DFT results

Task: estimate the r²SCAN+rVV10 result for the reaction O-SiH2(NHtBu)* + iPrOH → O-SiH2(OiPr)* + tBuNH2 (co-reactant's ligand exchange; following O-H* + SiH2(NHtBu)2 → O-SiH2(NHtBu)* + tBuNH2; the grafted Si is bonded to one O of the surface) on α-cristobalite SiO2(101) with a single-silanol surface concentration of 4.9 × 10¹⁴ cm⁻² (in-plane supercell area of 1.63 nm²).
Answer: theoretical HOMO–LUMO gap of the thin slab before reaction (including surface states) 5.27 eV, theoretical gap between the highest occupied and lowest unoccupied levels of the thin slab at the transition state (surface states included) 5.60 eV and theoretical gap between the highest occupied and lowest unoccupied levels of the reacted thin slab (surface states included, any gaseous product removed) 6.45 eV